Calculated properties

Q: What does r2SCAN+rVV10 give for tetragonal Li$_{4}$Ag$_{5}$CuCd$_{4}$In$_{10}$S$_{24}$ [P$\bar{4}$]?
A: The decomposition energy (negative if stable) is 27 meV per atom.

Task: estimate the r2SCAN result for tetragonal VNi$_{12}$CuZn$_{2}$ [P4/mmm].
Answer: decomposition energy (negative if stable) 26 meV per atom and density of states at the Fermi level 0.70 per eV per atom